With an optimally tuned hybrid (PBE-based), we obtain for Ca2CdAs2 (Cmc21) a tuned amount of Fock exchange in the short range of 26.9 % and a spread Ω of the Wannier function used in the optimal tuning of 3.35 Å².
Calculations on beta-Al2Te3 (P21/c) with an optimally tuned hybrid (PBE-based) yield a tuned amount of Fock exchange in the short range of 41.4 % and a spread Ω of the Wannier function used in the optimal tuning of 3.11 Å².
Calculations on Al1 B1 Cu2 S4 (I-4, No. 82) with an optimally tuned hybrid (PBE-based) yield a tuned amount of Fock exchange in the short range of 24.4 % and a spread Ω of the Wannier function used in the optimal tuning of 3.82 Å².
Calculations on TiSnO4 (P-421m) with an optimally tuned hybrid (PBE-based) yield a tuned amount of Fock exchange in the short range of 23.8 % and a spread Ω of the Wannier function used in the optimal tuning of 0.99 Å².
Calculations on Ag4 O4 Si1 (P42/n, No. 86) with an optimally tuned hybrid (PBE-based) yield a tuned amount of Fock exchange in the short range of 37.4 % and a spread Ω of the Wannier function used in the optimal tuning of 0.92 Å².
Calculations on BaSc2Te4 (barium scandium telluride) (Pnma, No. 62) with an optimally tuned hybrid (PBE-based) yield a tuned amount of Fock exchange in the short range of 37.6 % and a spread Ω of the Wannier function used in the optimal tuning of 3.47 Å².
Calculations on As2 S1 Te2 (R-3m, No. 166) with an optimally tuned hybrid (PBE-based) yield a tuned amount of Fock exchange in the short range of 17.2 % and a spread Ω of the Wannier function used in the optimal tuning of 4.76 Å².
With an optimally tuned hybrid (PBE-based), we obtain for CsAlTe2 (cesium aluminum telluride) (I4/mcm, No. 140) a tuned amount of Fock exchange in the short range of 38.9 % and a spread Ω of the Wannier function used in the optimal tuning of 3.36 Å².
Calculations on ordered Ge0.125Si0.875O2 (Immm, No. 71) with an optimally tuned hybrid (PBE-based) yield a tuned amount of Fock exchange in the short range of 32.1 % and a spread Ω of the Wannier function used in the optimal tuning of 0.75 Å².
With an optimally tuned hybrid (PBE-based), we obtain for LaB3O6 (C2/c) a tuned amount of Fock exchange in the short range of 33.5 % and a spread Ω of the Wannier function used in the optimal tuning of 0.98 Å².
Calculations on MgBeTe2 (magnesium beryllium telluride) (I-42d, No. 122) with an optimally tuned hybrid (PBE-based) yield a tuned amount of Fock exchange in the short range of 40.3 % and a spread Ω of the Wannier function used in the optimal tuning of 2.99 Å².
With an optimally tuned hybrid (PBE-based), we obtain for Cl6 Pb4 S1 (Cm, No. 8) a tuned amount of Fock exchange in the short range of 23.1 % and a spread Ω of the Wannier function used in the optimal tuning of 2.95 Å².
With an optimally tuned hybrid (PBE-based), we obtain for monoclinic CaGa2O4 a tuned amount of Fock exchange in the short range of 28.8 % and a spread Ω of the Wannier function used in the optimal tuning of 1.05 Å².
With an optimally tuned hybrid (PBE-based), we obtain for AlSiTe (R-3m) a tuned amount of Fock exchange in the short range of 20.8 % and a spread Ω of the Wannier function used in the optimal tuning of 2.33 Å².
Calculations on BaCa2In6O12 (P-6) with an optimally tuned hybrid (PBE-based) yield a tuned amount of Fock exchange in the short range of 23.5 % and a spread Ω of the Wannier function used in the optimal tuning of 1.39 Å².
With an optimally tuned hybrid (PBE-based), we obtain for As2 Cd1 Ge1 K1 (P-1, No. 2) a tuned amount of Fock exchange in the short range of 22.8 % and a spread Ω of the Wannier function used in the optimal tuning of 4.18 Å².
With an optimally tuned hybrid (PBE-based), we obtain for AgGaS2 (silver gallium sulfide) (Pna21, No. 33) a tuned amount of Fock exchange in the short range of 28.2 % and a spread Ω of the Wannier function used in the optimal tuning of 2.08 Å².
Calculations on Mg1 Sb2 Te4 (R-3m, No. 166) with an optimally tuned hybrid (PBE-based) yield a tuned amount of Fock exchange in the short range of 24.6 % and a spread Ω of the Wannier function used in the optimal tuning of 4.90 Å².
Calculations on Rb2PaF7 (rubidium protactinium fluoride) (C2/c, No. 15) with an optimally tuned hybrid (PBE-based) yield a tuned amount of Fock exchange in the short range of 41.2 % and a spread Ω of the Wannier function used in the optimal tuning of 0.84 Å².
Calculations on YInO3 (yttrium indium oxide) (P63cm, No. 185) with an optimally tuned hybrid (PBE-based) yield a tuned amount of Fock exchange in the short range of 26.0 % and a spread Ω of the Wannier function used in the optimal tuning of 1.20 Å².
With an optimally tuned hybrid (PBE-based), we obtain for Na3LiWO5 (sodium lithium tungsten oxide) (P-1, No. 2) a tuned amount of Fock exchange in the short range of 26.0 % and a spread Ω of the Wannier function used in the optimal tuning of 1.06 Å².
With an optimally tuned hybrid (PBE-based), we obtain for Ga1 Si1 Te1 (R-3m, No. 166) a tuned amount of Fock exchange in the short range of 30.5 % and a spread Ω of the Wannier function used in the optimal tuning of 2.17 Å².
With an optimally tuned hybrid (PBE-based), we obtain for wurtzite MgSe (P63mc, No. 186) a tuned amount of Fock exchange in the short range of 43.5 % and a spread Ω of the Wannier function used in the optimal tuning of 2.18 Å².
With an optimally tuned hybrid (PBE-based), we obtain for La3InO6 (lanthanum indium oxide) (Cmc21, No. 36) a tuned amount of Fock exchange in the short range of 23.5 % and a spread Ω of the Wannier function used in the optimal tuning of 1.69 Å².